Simulation summary

Within DD-RSH-CAM with spin-orbit coupling, BaSr3Sc2Ga2O10 in Ama2, #40 is found to have a calculated bandgap energy of 5.62 eV.
Within HSE06, ScGeTaN4 in P4_1, #76 is found to have a calculated bandgap energy of 0.77 eV.
Sb2TeS2 in R3m, #160 was studied in HSE06, where its calculated bandgap energy equals 1.05 eV.
Within r²SCAN, Ta2O3F3 in C2/c, #15 is found to have a calculated bandgap energy of 0.00 eV.